{"formula": "Sn5Ge8C", "sg": "Cm", "case": "neutral Ge-on-Sn antisite (site 1 of 5), 42-atom cell, from the pure elements", "xc": "r2SCAN", "energy of formation [eV]": 0.90}
{"formula": "Mg2Ni3Si", "sg": "R-3m, no. 166", "case": "Si_Ni× defect, 24-atom supercell, referenced to the pure elements", "xc": "rev-vdW-DF2", "remark": "doubtful: it includes the strain energy of another functional's geometry", "energy of formation [eV]": 0.66}